vdW-DF2 run on InBNP (010) (No. 8), 6.0 Å slab (remark: doubtful: it includes the strain energy of another functional's geometry) finished: γ_surf = -0.36 J/m2
LDA run on ScRhCuAl (110) (No. 216), 13.1 Å slab finished: work function = 4.16 eV
HSE run on TiVMoCo (110) (No. 99), 8.5 Å slab finished: density of states N(E) averaged over approximately E_F ± 0.2 eV = 0.591 states/eV per atom
GGA-PBEsol run on HfTe (11-20) (No. 187), 11.1 Å slab finished: work function = 3.60 eV
HSE run on Cd4SSe3 (No. 38) finished: calculated largest E_g near the Fermi energy = 1.555 eV, calculated energy of the lowest unoccupied state relative to the highest occupied state = 1.555 eV
HSE run on Cs2Pb2STe2 (No. 12) finished: V/N = 45.3 Å³/atom
HSE run on BaRuV2O8 (No. 164) finished: highest spin moment of any atom = 1.490 μ_B
r²SCAN run on Cd5ZnS4Se2 (No. 25) finished: V/N = 25.5 Å³/atom
HISS run on Cd3ZnS4 (No. 38), V_S⁰ defect (next to 2 Cd and 2 Zn), supercell of 32 atoms finished: calculated largest E_g near the Fermi energy = 2.091 eV, calculated energy of the lowest unoccupied state relative to the highest occupied state = 2.091 eV
MS-B86bl run on Nb3TiC2Sn2 (No. 156), As_Sn defect (next to 6 Nb and 6 Sn), 1 of 8 replaced (remark: doubtful: it includes the strain energy of another functional's geometry) finished: substitution energy = -0.19 eV
GGA-PBEsol run on Rb2KRhCl6 (No. 164) finished: calculated largest E_g near the Fermi energy = 1.801 eV, calculated energy of the lowest unoccupied state relative to the highest occupied state = 1.801 eV
r²SCAN+SOC run on Heusler ScCu2Ga (110) (No. 225), 10.8 Å slab finished: γ_surf = 1.53 J/m2
HSE run on HfAgZn, (100) film, about 8 Å thick (on the ordered crystal's own axes), with Au for the outermost Ag finished: density of states N(E) averaged over approximately E_F ± 0.2 eV = 0.548 states/eV per atom
HSE run on Cu3Si (No. 12), Zn_Si defect, 1 of 8 replaced finished: density of states N(E) averaged over approximately E_F ± 0.4 eV = 0.236 states/eV per atom
r²SCAN run on D4-ordered AgSbTe2 finished: lattice parameter a = 12.19 Å
HSE run on IrCoNi2Al4 (R-3m), Ru substituting for Ir, 1 in 4 finished: density of states N(E) averaged over approximately E_F ± 0.4 eV = 0.172 states/eV per atom, spin polarization near E_F = 31.45 %, total spin moment m_s of the cell = 9.024 μ_B, highest spin moment of any atom = 1.576 μ_B
HSE run on VCrIrSi (No. 216) finished: density of states N(E) averaged over approximately E_F ± 0.4 eV = 0.097 states/eV per atom
GGA-PBEsol run on Cd5PbS6 (No. 12) finished: formation enthalpy = -0.56 eV/atom
HSE run on Ta4NbC5 (No. 87) finished: calculated energy gap = 0.00 eV
HSE run on InGaAl2N4 (No. 121), In_Al⁰ defect, supercell of 40 atoms finished: average outward relaxation of the first-neighbor shell around the defect = 0.208 Å, greatest distance moved by any host atom = 0.209 Å
HISS run on Sc4TiN4 (I4/m), (100) surface, 7.0 Å film finished: work function = 2.00 eV
HSE run on TiPt2 (Immm), (010) surface, 5.7 Å film finished: density of states N(E) averaged over approximately E_F ± 0.2 eV = 0.591 states/eV per atom
HSE06+D3 run on MgBi2F12 (No. 2) finished: calculated E_g^dir = 4.777 eV
r²SCAN+D4 run on gamma-Ag9In4, Ag_i⁰ defect, supercell of 52 atoms (remark: doubtful) finished: density of states N(E) averaged over approximately E_F ± 0.4 eV = 0.242 states/eV per atom